{"formula": "Q³ α-cristobalite SiO2(101) surface (4.9 SiOH nm⁻²)", "case": "band of the antisymmetric C-H stretch of CH3 bonded to N (2 modes per cell) at the reacting site after the step O-HfCl3* + Me2NNH2 → O-HfCl2(NHNMe2)* + HCl (earlier: HfCl4 binds at O-H and loses Cl as HCl), in-plane cell area of 1.6 nm²", "xc": "DFT-PBEsol", "remark": "not checked against measurements; the product may have lower forms", "infrared intensity (per cell, field normal to the surface) [km/mol]": 1.8}